Crystal; Symmetry; Case; Method; Remark; Result
AuIn₄; C2/m; ε_[010] = -1.6%, uniaxial; PBEsol; -; "longest Au bond length in the first coordination shell 2.808 Å; mean ε_trans 0.535 %"
Mn2AuAl; Pmmm; -1.5% biaxial strain in the (001) plane; PBEsol; -; "longest Au bond length in the first coordination shell 2.760 Å; ε_⊥ (normal to the (001) plane) 1.228 %"
ordered CsAuI₁.₅Cl₁.₅; Fmm2; ε_[001] = -2.4%, uniaxial; PBE; -; "longest Au bond length in the first coordination shell 2.695 Å; mean ε_trans 0.489 %"
AuSn₂Sb₂; Aea2; -; PBEsol; -; longest Au bond length in the first coordination shell 2.937 Å
PtPdAuCd; P2/m; (001) in-plane biaxial strain of +3%; PBEsol; -; "longest Au bond length in the first coordination shell 2.975 Å; ε_⊥ (normal to the (001) plane) -2.709 %"
AuInSn₃; Cc; (100) in-plane biaxial strain of +0.5%; PBE; -; "longest Au bond length in the first coordination shell 2.959 Å; ε_⊥ (normal to the (100) plane) -0.733 %"
LiAuO; Fddd; at 15 GPa; PBE; -; "longest Au bond length in the first coordination shell 2.079 Å; volumetric strain -14.60 %"
Au₂CuSn₃; Cm; (010) in-plane biaxial strain of -1%; r2SCAN; -; "longest Au bond length in the first coordination shell 2.956 Å; ε_⊥ (normal to the (010) plane) 1.154 %"
CsAuTe; Pmma; (001) in-plane biaxial strain of -1.2%; PBEsol; -; "longest Au bond length in the first coordination shell 2.616 Å; ε_⊥ (normal to the (001) plane) 1.206 %"
AuCuSn₂; P3̄m1; (0001) in-plane biaxial strain of +3%; PBEsol; doubtful; longest Au bond length in the first coordination shell 2.877 Å
AuAg₉In₂; Cmmm; -; PBE; -; longest Au bond length in the first coordination shell 2.971 Å
CoNiAu₂Sn₄; P2/m; (100) in-plane biaxial strain of +3%; r2SCAN; -; "longest Au bond length in the first coordination shell 2.912 Å; ε_⊥ (normal to the (100) plane) -1.906 %"